Computed values

| Crystal | Case | Method | Remark | Passivation reaction energy (negative if exothermic) exchanging atoms with H2 molecules and F2 molecules (Fermi level at mid-gap of amorphous HfO2) [eV] | Passivation reaction energy (negative if exothermic) from HF (Fermi level at mid-gap of amorphous HfO2) [eV] |
|---|---|---|---|---|---|
| V_O+H+F near the interface of amorphous HfO2 on amorphous SiO2 | 0.3 Å deep in a-HfO2, measured from interface 1 | HISS | one site in one model; a lower structure may be missing; not checked against measurements | -4.92 | -1.88 |